{"compound": "amorphous SiCN:H with a hydrogen content of 21 at.% (simulation cell Si46N32C26H28)", "system": "reaction Si-C + HCl → Si-Cl + H-C of one molecule with one Si-C bond, at one 1.94 Å bond picked for a low transition state, with the attacked Si bonded to 2 N and 2 C, and the leaving C to 4 Si at angles of 85°, 91° and 134° to the bond", "method": "r2SCAN+rVV10", "remark": "this method missed its lab check on reaction energies; the glass is a bond-switching model; this glass's gap and easiest reactions may be those of defects", "free energy of reaction (each gas at 1 bar, 25 °C) [eV]": 0.54, "free energy of reaction (each gas at 1 bar, 400 °C) [eV]": 1.14, "free energy of reaction (each gas at 1 bar, 900 °C) [eV]": 1.91}
{"compound": "amorphous In-Ga-Zn oxide (In:Ga:Zn = 3:1:1)", "system": "In atom (bonded to 6 O; 3.11 Å from the defect) at an O vacancy holding two H (charge +2; as one H on metal and a hydroxyl; the missing O was bonded to 3 In and 1 Zn; nearest metals In at 2.1 Å, In at 2.2 Å, Zn at 2.7 Å, In at 2.7 Å and Zn at 2.9 Å)", "method": "HSE06 on r2SCAN geometries", "remark": "such values missed their lab check, which had only other elements; a learned potential made the glass", "quadrupole coupling C_Q of ¹¹⁵In [MHz]": -149}
{"compound": "hydroxylated α-Al2O3(0001), with 15.3 bridging OH per nm²", "system": "band of the symmetric C-H stretch of CH3 bonded to C (one mode per cell) at the reacting site after the step O-H* + Si(nPr)Cl3 → O-Si(nPr)Cl2* + HCl, 1.4 nm² cell", "method": "rev-vdW-DF2", "remark": "such values missed their lab check in r2SCAN+rVV10; the product may have lower forms", "harmonic wavenumber [cm-1]": 2915}
{"compound": "amorphous indium-gallium oxide (1:5 In:Ga)", "system": "O atom (of a hydroxyl; neighbours Ga at 1.91 Å (which has 5 O), Ga at 1.96 Å (5 O); H at 0.986 Å; 0.99 Å from the defect) at interstitial H (charge -1; as a hydroxyl; nearest metals Ga at 2.4 Å, Ga at 2.5 Å, Ga at 2.5 Å, Ga at 2.7 Å and Ga at 2.8 Å)", "method": "HSE06 ΔSCF on r2SCAN geometries", "remark": "a learned potential made the glass; metals trap two of the electrons, and in HSE06 such forms are almost never as stable as charge +1; without the cell's charged background, about 0.2 eV higher per unit of positive charge", "core-level O 1s binding-energy shift (relative to its element's mean in the defect-free film) [eV]": 1.25}